DFT results

1. rhombohedral CsHgN3O6 [R3], biaxial ε∥ = -3%, (0001) plane: HSEsol calculated E_gap 2.54 eV